DFT results

O-vacancy defect in a-InGaZnO4 cooled at 270 K ps⁻¹, 168-atom sample no. 3 | HISS (remark: a learned potential made the glass; not checked against measurements) | thermodynamic (+2/0) level measured downwards from the conduction band minimum, with the site optimized separately for each charge state 0.45 eV